At the r2SCAN meta-GGA level, Cu2PbSe2Te (space group Imm2, #44) shows a density of 6.605 g/cm³, a mean distance to the nearest neighbour of 2.481 Å, a lattice constant a of 4.146 Å, a lattice constant b of 12.72 Å, a lattice constant c of 5.909 Å and a mean distance from the Pb site to its 4 nearest neighbours of 2.869 Å.
At the r2SCAN meta-GGA level, Pd9HfPb2 (space group P-3m1, #164) shows a density of 12.96 g/cm³, a mean distance to the nearest neighbour of 2.810 Å, a lattice constant a of 5.721 Å, a lattice constant c of 7.007 Å and a mean distance from the Hf site to its 12 nearest neighbours of 2.826 Å.